formula, case, theory, remark, energy of the final state relative to the neutral site alone and H2 in the gas [eV]
regular Al-O bond near the interface of an amorphous Al2O3 film on monolayer WSe2, "1.8 Å into the amorphous Al2O3 from interface 1, total charge 0, reaction: among the atoms of Al-O + H2, a step that breaks Al-O and H-H and forms Al-H, Al-O and O-H", HISS, one path at one site in one model; an end point may not be fully relaxed; the path dips below its end; not checked against measurements, 1.15
near-interface O vacancy at SiO2 on fully relaxed Si0.25Ge0.75(001), "1.4 Å into the amorphous SiO2 from interface 1, total charge 0, reaction: Si-Si + H2 → Si-H + H-Si", r2SCAN meta-GGA, one path at one site in one model; the products have a lower arrangement; not checked against measurements, 0.78